Task: estimate the Kwant, on bands from HSE06 with spin-orbit coupling result for FeSi₄P₄ [P1] (remark: or less, for an indirect gap, without phonons).
Answer: peak forward tunneling current density -6 log₁₀ of A/cm²

Q: What does Kwant, on bands from HSE06 with spin-orbit coupling give for In₂Te₂Se [Cc]?
A: The peak forward tunneling current density is 1.9 log₁₀ of A/cm², the area-specific tunnel resistance at V = 0 is -3.5 log₁₀ of Ω cm² and the tunnelling current at a reverse bias of 0.3 V is 3.75 log₁₀ of A/cm².

Q: What does Kwant, on bands from HSE06 with spin-orbit coupling give for antiperovskite Ca₃BiN?
A: The peak forward tunneling current density is 4.7 log₁₀ of A/cm², the area-specific tunnel resistance at V = 0 is -6.3 log₁₀ of Ω cm² and the tunnelling current at a reverse bias of 0.3 V is 6.3 log₁₀ of A/cm².

Task: estimate the Kwant, on bands from HSE06 with spin-orbit coupling result for Cs₂SnO₂ [P1̄].
Answer: peak forward tunneling current density -5.9 log₁₀ of A/cm², area-specific tunnel resistance at V = 0 3.8 log₁₀ of Ω cm² and tunnelling current at a reverse bias of 0.3 V -2.2 log₁₀ of A/cm²

Task: estimate the Kwant, on bands from HSE06 with spin-orbit coupling result for SrMg₃SnN₄ [Cm] (remark: or less).
Answer: peak forward tunneling current density -6 log₁₀ of A/cm²

Task: estimate the Kwant, on bands from HSE06 with spin-orbit coupling result for ilmenite-type NaBiO₃ (remark: or less, for an indirect gap, without phonons).
Answer: peak forward tunneling current density -6 log₁₀ of A/cm²

Q: What does Kwant, on bands from HSE06 with spin-orbit coupling give for Ag₃Mg₂SbO₆ [R3̄c]?
A: The peak forward tunneling current density is -4.5 log₁₀ of A/cm², the area-specific tunnel resistance at V = 0 is 2.4 log₁₀ of Ω cm² and the tunnelling current at a reverse bias of 0.3 V is -0.7 log₁₀ of A/cm².

Task: estimate the Kwant, on bands from HSE06 with spin-orbit coupling result for RbCu5Se3 [Pmma].
Answer: peak forward tunneling current density 2.03 log₁₀ of A/cm², area-specific tunnel resistance at V = 0 -4 log₁₀ of Ω cm² and tunnelling current at a reverse bias of 0.3 V 4.8 log₁₀ of A/cm²

Q: What does Kwant, on bands from HSE06 with spin-orbit coupling give for Rb₅CuO₂S [P4/mmm] (remark: or less)?
A: The peak forward tunneling current density is -6 log₁₀ of A/cm².

Task: estimate the Kwant, on bands from HSE06 with spin-orbit coupling result for InGeSe [R3̄m].
Answer: peak forward tunneling current density 6.4 log₁₀ of A/cm², area-specific tunnel resistance at V = 0 -7.5 log₁₀ of Ω cm² and tunnelling current at a reverse bias of 0.3 V 6.8 log₁₀ of A/cm²

Task: estimate the Kwant, on bands from HSE06 with spin-orbit coupling result for Sr3Sb2Te2S4 [R-3m].
Answer: peak forward tunneling current density 1.1 log₁₀ of A/cm², area-specific tunnel resistance at V = 0 -2 log₁₀ of Ω cm² and tunnelling current at a reverse bias of 0.3 V -0.27 log₁₀ of A/cm²

Q: What does Kwant, on bands from HSE06 with spin-orbit coupling give for SiO2 [I-42d] (remark: or less)?
A: The peak forward tunneling current density is -6 log₁₀ of A/cm² and the tunnelling current at a reverse bias of 0.3 V is -6 log₁₀ of A/cm².

Task: estimate the Kwant, on bands from HSE06 with spin-orbit coupling result for ordered CaSn₀.₅Ge₀.₅N₂ [Pmn2₁].
Answer: peak forward tunneling current density -3.09 log₁₀ of A/cm², area-specific tunnel resistance at V = 0 1.3 log₁₀ of Ω cm² and tunnelling current at a reverse bias of 0.3 V 1.1 log₁₀ of A/cm²

Q: What does Kwant, on bands from HSE06 with spin-orbit coupling give for CuZn₃InS₅ [P1]?
A: The peak forward tunneling current density is 1.1 log₁₀ of A/cm², the area-specific tunnel resistance at V = 0 is -2.7 log₁₀ of Ω cm² and the tunnelling current at a reverse bias of 0.3 V is 3.1 log₁₀ of A/cm².

Task: estimate the Kwant, on bands from HSE06 with spin-orbit coupling result for SnO₂ [I4̄2d] (remark: or less).
Answer: peak forward tunneling current density -6 log₁₀ of A/cm² and tunnelling current at a reverse bias of 0.3 V -6 log₁₀ of A/cm²